Simulation summary

According to rev-vdW-DF2, HF(ads) → F(ads) + H(ads) on Mo(110) at 11.6 nm⁻² C precoverage (surface cell area 1.12 nm²) (remark: the layer has a lower arrangement that the search missed; the surface itself rearranges; counts from the reactant's rearranged layer; the search may have missed a lower arrangement of the layer; may include a further rebuilding of the surface) has a stretched F-H bond length in the TS geometry (bond breaking) of 1.22 angstrom, a ν_imag of the transition state (magnitude, slab frozen) of 1049 1/cm, a net QTAIM charge on the adsorbate in the transition state of -0.51 e and a ZPVE correction to the forward barrier height of -0.13 eV.
According to rev-vdW-DF2, the decomposition of the HF adsorbate to F and H adatoms on mixed Al/Rh-terminated RhAl(110) has a stretched F-H bond length in the TS geometry (bond breaking) of 1.12 angstrom, a ν_imag of the transition state (magnitude, slab frozen) of 554 1/cm, a net QTAIM charge on the adsorbate in the transition state of -0.35 e and a ZPVE correction to the forward barrier height of -0.11 eV.